Relaxed structures from a DFT study of As on N's site next to B on Ga's site in GaN (P63mc)

They can include metastable forms, forms that only their symmetry keeps from distorting, and reference structures, such as a clean host or a free molecule. Many lattices were held, and may come from another functional. Learned potentials proposed many of the starting structures, and made any amorphous part.

A supercell with the defect (1 As, 1 B, 35 Ga and 35 N atoms, charge +4), relaxed in r2SCAN:
72
Lattice="-7.9599 2.7574 5.1846 7.9599 -2.7574 5.1846 4.7759 8.2721 5.1846" pbc="T T T"
N 0.023 1.806 2.015
Ga -1.595 0.938 2.583
Ga 1.586 0.969 2.78
N -1.58 0.939 4.542
N 0.026 3.662 4.547
N 3.201 3.677 4.521
N 6.329 -1.804 4.563
N 4.749 0.906 4.558
N -3.202 3.683 4.561
N 1.617 0.975 4.835
Ga 4.794 4.538 5.096
Ga 3.126 7.393 5.105
Ga 4.728 -0.902 5.201
Ga 6.371 1.8 5.19
Ga -3.212 1.881 5.16
Ga -1.574 4.519 5.2
Ga 1.618 4.554 5.198
Ga -0.054 1.917 5.281
Ga 3.269 1.915 5.276
B 1.505 -0.237 5.607
N 4.768 -0.902 7.137
N -3.181 1.849 7.107
N 6.375 1.807 7.13
N 4.797 4.548 7.068
N 7.972 4.545 7.07
N -1.613 4.594 7.141
N 1.595 4.607 7.148
N -0.014 7.36 7.126
N 3.138 7.384 7.088
N -0.029 1.901 7.201
N 3.224 1.899 7.202
N -4.809 4.569 7.195
Ga 4.693 6.391 7.244
Ga 6.391 3.627 7.745
Ga 8.1 6.327 7.698
Ga 4.786 0.938 7.802
Ga 7.966 0.913 7.784
Ga -1.585 0.979 7.818
Ga 1.603 1.111 7.834
Ga 9.543 3.618 7.774
Ga -3.193 3.685 7.799
Ga -0.013 3.732 7.82
Ga 3.191 3.719 7.799
Ga -4.779 6.435 7.769
Ga -1.587 6.418 7.759
Ga 1.579 6.432 7.758
N 6.301 7.267 7.771
As 6.125 6.541 9.553
N 6.427 3.557 9.699
N 9.591 3.611 9.703
N 3.211 3.702 9.746
N 7.98 6.225 9.671
N -1.592 6.391 9.692
N 1.602 6.425 9.704
N -3.179 9.208 9.719
N -0.007 9.181 9.675
N 1.582 0.961 9.781
N 0.018 3.673 9.759
Ga -1.573 10.143 10.027
Ga -0.048 7.317 10.316
Ga 3.192 1.845 10.427
Ga -0.026 1.856 10.43
Ga 4.858 4.397 10.38
Ga 8.01 4.42 10.386
Ga 1.601 4.587 10.388
Ga 2.885 7.531 10.484
N 6.354 7.586 12.193
N 1.601 4.573 12.318
N 4.796 4.632 12.294
N 3.173 7.382 12.338
Ga 7.969 6.449 12.855
Ga 4.776 6.47 12.868

A supercell with the defect (1 As, 1 B, 35 Ga and 35 N atoms, charge +4), relaxed in HSE06:
72
Lattice="-7.9599 2.7574 5.1846 7.9599 -2.7574 5.1846 4.7759 8.2721 5.1846" pbc="T T T"
N 0.024 1.805 2.016
Ga -1.593 0.936 2.584
Ga 1.585 0.966 2.778
N -1.583 0.939 4.544
N 0.025 3.661 4.549
N 3.201 3.675 4.523
N 6.335 -1.807 4.563
N 4.75 0.906 4.558
N -3.201 3.686 4.561
N 1.614 0.975 4.838
Ga 4.792 4.538 5.095
Ga 3.127 7.392 5.105
Ga 4.739 -0.901 5.2
Ga 6.372 1.802 5.19
Ga -3.213 1.887 5.159
Ga -1.572 4.522 5.198
Ga 1.618 4.554 5.198
Ga -0.056 1.917 5.282
Ga 3.269 1.914 5.276
B 1.508 -0.235 5.612
N 4.772 -0.902 7.135
N -3.183 1.847 7.107
N 6.376 1.809 7.131
N 7.972 4.547 7.07
N -1.613 4.595 7.141
N 1.596 4.607 7.15
N 4.796 4.554 7.07
N -0.012 7.358 7.125
N 3.143 7.381 7.089
N -0.03 1.903 7.201
N 3.225 1.9 7.201
N -4.81 4.568 7.194
Ga 4.695 6.391 7.251
Ga 6.39 3.629 7.745
Ga 8.103 6.324 7.699
Ga 4.787 0.939 7.8
Ga 7.965 0.912 7.785
Ga -1.584 0.98 7.819
Ga 1.603 1.116 7.828
Ga 9.54 3.616 7.776
Ga -3.194 3.686 7.799
Ga -0.014 3.732 7.819
Ga 3.192 3.719 7.798
Ga -4.782 6.432 7.771
Ga -1.586 6.418 7.76
Ga 1.581 6.431 7.758
N 6.298 7.262 7.785
As 6.146 6.543 9.558
N 6.427 3.56 9.7
N 9.592 3.61 9.705
N 3.212 3.703 9.746
N 7.989 6.222 9.67
N -1.594 6.393 9.692
N 1.6 6.429 9.706
N -3.177 9.208 9.719
N -0.007 9.184 9.673
N 1.584 0.96 9.776
N 0.018 3.674 9.76
Ga -1.573 10.145 9.999
Ga -0.053 7.317 10.315
Ga 3.19 1.844 10.424
Ga -0.022 1.856 10.428
Ga 4.857 4.386 10.385
Ga 8.012 4.419 10.384
Ga 1.6 4.589 10.389
Ga 2.867 7.542 10.491
N 6.352 7.588 12.197
N 1.601 4.574 12.319
N 4.796 4.63 12.294
N 3.169 7.383 12.337
Ga 7.979 6.444 12.852
Ga 4.768 6.466 12.862

A supercell with the defect (1 As, 1 B, 35 Ga and 35 N atoms, charge +4), relaxed in PBEsol:
72
Lattice="-7.9599 2.7574 5.1846 7.9599 -2.7574 5.1846 4.7759 8.2721 5.1846" pbc="T T T"
N 0.022 1.809 2.015
Ga -1.595 0.939 2.583
Ga 1.585 0.97 2.775
N -1.579 0.94 4.541
N 0.027 3.662 4.548
N 3.202 3.678 4.522
N 6.328 -1.803 4.563
N 4.749 0.908 4.558
N -3.201 3.684 4.561
N 1.62 0.976 4.826
Ga 4.795 4.539 5.096
Ga 3.126 7.393 5.104
Ga 4.728 -0.9 5.202
Ga 6.371 1.801 5.192
Ga -3.212 1.881 5.162
Ga -1.572 4.519 5.201
Ga 1.619 4.555 5.199
Ga -0.053 1.916 5.281
Ga 3.269 1.918 5.275
B 1.509 -0.237 5.605
N 4.769 -0.9 7.137
N 6.375 1.81 7.132
N -3.181 1.85 7.107
N 4.795 4.548 7.069
N 7.972 4.545 7.07
N -1.612 4.594 7.142
N 1.595 4.606 7.149
N -0.013 7.36 7.127
N 3.136 7.385 7.087
N -0.027 1.9 7.2
N 3.223 1.898 7.201
N -4.809 4.571 7.194
Ga 4.692 6.392 7.244
Ga 6.39 3.631 7.747
Ga 8.101 6.328 7.696
Ga 4.786 0.94 7.802
Ga 7.965 0.914 7.786
Ga -1.585 0.98 7.818
Ga 1.604 1.109 7.834
Ga 9.542 3.619 7.775
Ga -3.194 3.687 7.8
Ga -0.013 3.731 7.82
Ga 3.19 3.718 7.798
Ga -4.781 6.435 7.771
Ga -1.585 6.418 7.76
Ga 1.58 6.432 7.758
N 6.303 7.271 7.76
As 6.118 6.533 9.552
N 6.428 3.559 9.701
N 9.591 3.609 9.703
N 3.207 3.699 9.745
N 7.988 6.225 9.67
N -1.591 6.391 9.692
N 1.602 6.423 9.704
N -3.181 9.207 9.716
N -0.006 9.181 9.677
N 1.581 0.959 9.782
N 0.017 3.673 9.76
Ga -1.575 10.14 10.029
Ga -0.047 7.317 10.317
Ga 3.19 1.841 10.427
Ga -0.026 1.856 10.43
Ga 4.853 4.386 10.385
Ga 8.012 4.422 10.386
Ga 1.599 4.586 10.39
Ga 2.885 7.532 10.484
N 6.354 7.584 12.193
N 1.6 4.574 12.319
N 4.796 4.63 12.296
N 3.172 7.383 12.338
Ga 7.972 6.448 12.857
Ga 4.776 6.468 12.865

A supercell with the defect (1 As, 1 B, 35 Ga and 35 N atoms, charge +4), relaxed in RPBE:
72
Lattice="-7.9599 2.7574 5.1846 7.9599 -2.7574 5.1846 4.7759 8.2721 5.1846" pbc="T T T"
N 0.02 1.808 2.013
Ga -1.597 0.941 2.583
Ga 1.585 0.973 2.772
N -1.568 0.931 4.539
N 0.028 3.661 4.546
N 3.202 3.68 4.52
N 6.319 -1.8 4.564
N 4.747 0.909 4.557
N -3.2 3.679 4.562
N 1.626 0.969 4.823
Ga 4.798 4.536 5.095
Ga 3.122 7.396 5.104
Ga 4.714 -0.897 5.204
Ga 6.371 1.799 5.19
Ga -3.204 1.872 5.16
Ga -1.574 4.519 5.2
Ga 1.618 4.558 5.198
Ga -0.05 1.913 5.281
Ga 3.27 1.919 5.278
B 1.501 -0.241 5.598
N 4.764 -0.901 7.14
N 6.374 1.809 7.131
N -3.181 1.85 7.107
N 4.794 4.542 7.072
N 7.973 4.544 7.069
N -1.613 4.594 7.141
N 1.593 4.607 7.146
N -0.017 7.365 7.129
N 3.128 7.389 7.09
N -0.025 1.896 7.203
N 3.221 1.895 7.205
N -4.808 4.571 7.193
Ga 4.678 6.387 7.237
Ga 6.392 3.631 7.747
Ga 8.098 6.329 7.693
N 6.299 7.276 7.728
Ga 4.786 0.939 7.804
Ga 7.965 0.914 7.784
Ga -1.586 0.977 7.816
Ga 1.604 1.099 7.843
Ga 9.546 3.62 7.771
Ga -3.194 3.686 7.8
Ga -0.014 3.731 7.819
Ga 3.186 3.718 7.799
Ga -4.777 6.437 7.767
Ga -1.588 6.419 7.757
Ga 1.575 6.433 7.758
As 6.088 6.539 9.537
N 6.422 3.562 9.7
N 9.586 3.615 9.701
N 3.206 3.699 9.746
N 7.962 6.238 9.673
N -1.586 6.389 9.691
N 1.616 6.419 9.703
N -3.178 9.208 9.73
N -0.006 9.179 9.683
N 1.58 0.953 9.793
N 0.017 3.671 9.758
Ga -1.57 10.137 10.086
Ga -0.037 7.314 10.314
Ga 3.193 1.842 10.427
Ga -0.031 1.854 10.43
Ga 4.847 4.405 10.377
Ga 8.005 4.428 10.387
Ga 1.598 4.584 10.389
Ga 2.925 7.51 10.474
N 6.356 7.579 12.182
N 1.6 4.573 12.318
N 4.796 4.638 12.294
N 3.183 7.378 12.339
Ga 4.788 6.472 12.877
Ga 7.961 6.454 12.861
